Computed values

Q: What does HSE06 ΔSCF on r2SCAN+rVV10 geometries give for a C atom (in C4H9AlO; bonded to 2 H and Al) of the adsorbed product of the step O-AlMe(OiPr)* + H → O-Al(OiPr)(CH2)* + H2 (earlier: AlMe2(OiPr) monomer binds at O-H and loses Me as CH4) on α-cristobalite SiO2(101) surface with 4.9 single silanol groups per nm² (at a coverage of 0.61/nm²) (remark: its lab check passed, but had no case like this; the product may have lower forms; about the mean of a spin-split line)?
A: The C 1s binding energy (referenced to the vacuum level of the adsorbate-free surface, calibrated to one measured line) is 290.06 eV.

Task: estimate the r2SCAN ΔSCF on r2SCAN+rVV10 geometries result for a C atom (bonded to 2 H, C and Ru) of intact adsorbed (2,4-dimethylpentadienyl)(ethylcyclopentadienyl)ruthenium on Ru(0001) slab with an ordered (2×2) overlayer of O adatoms in threefold hcp positions (¼ monolayer) (at a coverage of 0.99/nm²) (remark: its lab check passed, but had no case like this).
Answer: BE(C 1s) relative to the Fermi edge with single-line experimental calibration 283.90 eV

Q: What does r2SCAN ΔSCF on r2SCAN+rVV10 geometries give for a C atom (bonded to 3 H and C) of intact adsorbed BuSH on Ir(111), with a quarter layer of O in fcc hollows (2×2) (coverage 0.98 per nm²) (remark: its lab check passed, but had no case like this)?
A: The BE(C 1s) relative to the Fermi edge with single-line experimental calibration is 284.10 eV.

Q: What does PBEsol ΔSCF on r2SCAN+rVV10 geometries give for a C atom (bonded to 3 H and Pt, and to 2 Mo of the surface) of intact adsorbed Pt(MeCp)Me3 on clean Mo(110) surface (at a coverage of 0.89/nm²) (remark: its lab check passed, but had no case like this; partly dissociated, with a bond stretched by over 18%)?
A: The BE(C 1s) relative to the Fermi edge with single-line experimental calibration is 284.05 eV.

Task: estimate the HSE06 ΔSCF on r2SCAN+rVV10 geometries result for a C atom (bonded to 3 H and C) of intact adsorbed EtCOOH on hydroxylated monoclinic HfO2(-111) surface (2.3 terminal OH/nm², 2.3 bridging OH/nm²) (at a coverage of 0.76/nm²) (remark: its lab check passed, but had no case like this; at best metastable, as a reacted form is lower).
Answer: C 1s binding energy (referenced to the vacuum level of the adsorbate-free surface, calibrated to one measured line) 290.41 eV

Task: estimate the HSE06 ΔSCF on r2SCAN+rVV10 geometries result for a C atom (in C13H17HfO; bonded to H, 2 C and Hf; one of 8 alike) of the adsorbed product of the step Si-H* + Hf(MeCp)2Me(OMe) → Si-Hf(MeCp)2(OMe)* + CH4 on dimerized Si(100) (2×1) with a monolayer of H, one on each dimer atom (at a coverage of 0.85/nm²) (remark: its lab check passed, but had no case like this; the product may have lower forms).
Answer: C 1s binding energy (referenced to the vacuum level of the adsorbate-free surface, calibrated to one measured line) 289.58 eV